Simulation summary

Task: estimate the TASK result for near-interface C interstitial in nitrided SiO2/4H-SiC on the polar faces (5.6 Å into the amorphous SiO2 from interface 2, the C face, (000-1), of 4H-SiC against nitrided SiO2, bonded to 2 O + 1 Si at charge +2, bonded to 1 O + 2 Si at charge -2) (remark: one site in one model; includes a wider rearrangement of the stack; not converged with the cell's size; the same calculation in HSE06 missed its lab check).
Answer: ε(+2/0) − E_VBM, 4H-SiC 0.20 eV